With r²SCAN+rVV10, we obtain for the Co6Ru (10-11) surface (space group R-3) (film 4.1 angstroms in thickness) a total magnetic moment per atom of 1.92 Bohr magnetons per atom. With r2SCAN, we obtain for HfZrSi2C4 (space group P3m1) an average volume per atom of 13.2 Å³ per atom. Calculations on the Ni5Co6Ir (001) surface (space group Immm) (film 10.4 angstroms in thickness) with r2SCAN yield a surface energy per unit area of 2.49 J/m^2. With SevenNet-l3i5 (machine-learned potential), we obtain for AlGa2InO6 (space group R-3) an average volume per atom of 10.9 Å³ per atom. Calculations on a S_Ni^{0} center (site 2 of 2) in Ni3Cs2S4 (space group Fmmm) (supercell size: 36 atoms) with HSE06 yield a theoretical max. energy gap near EF of 2.391 eV and a theoretical occupied-unoccupied gap of 2.391 eV. Calculations on a V_Sr^{0} center (16-fold site) in Al2Pd7Sr3 (space group C2/m) (relative to the pure elements, supercell of 36 atoms) with r2SCAN (remark: doubtful) yield a ΔEf of 1.78 eV. With HSE06, we obtain for a Sb_Se center (site 3 of 5) in Hg2Cd3Se5 (space group Cm) (substituted fraction x = 1/15) a theoretical max. energy gap near EF of 0.522 eV and a theoretical occupied-unoccupied gap of 0.000 eV. With HSE06, we obtain for the (11-20) surface of NaYTl2Cl6 (space group R-3) (7.5 Å film) an EA of 2.22 eV. Calculations on the Rh3Ru (100) surface (space group I4/mmm) (film 9.4 angstroms in thickness) with PBEsol (remark: doubtful) yield a DOS within ~0.2 eV of EF of 1.284 states/eV per atom. Calculations on InLiSi2O6 (space group C2/c) with r2SCAN yield a formation energy per atom of -2.69 eV/atom. Calculations on an O_i^{0} center in Ni3Pt2Co2 (space group C2/m) (supercell size: 28 atoms) with r2SCAN yield a DOS within ~0.4 eV of EF of 0.893 states/eV per atom, a spin polarization around the Fermi energy of -69.40 %, a total magnetic moment per cell of 28.64 μ_B and a maximum site-projected spin moment of 2.121 μ_B. With r2SCAN, we obtain for PtHg4Cu3 (space group Pmmm) an a of 3.562 Å, a unit-cell edge length b of 4.316 Å, a lattice parameter c of 8.649 Å, a D_calc of 14.84 g/cc, an average distance from each atom to its closest neighbor of 2.776 Å and an average distance d_avg from Hg to the 12 nearest atoms of 2.885 Å. Calculations on the SnAg5 (100) surface (space group Cmmm) (film 6.3 angstroms in thickness) with WC yield a surface energy per unit area of 1.10 J/m^2. Calculations on a neutral H interstitial in NiCu6Zn (space group P4/mmm) (32-atom cell) with BLYP yield a DOS within ~0.4 eV of EF of 0.329 states/eV per atom. Calculations on K4AsP3H4 (space group P1) with PBEsol yield an average volume per atom of 24.6 Å³ per atom. With BEEF-vdW, we obtain for AgCuPd6Fe2 (space group Cm) a DOS within ~0.4 eV of EF of 0.746 states/eV per atom, a spin polarization around the Fermi energy of -37.04 % and a maximum site-projected spin moment of 3.014 μ_B.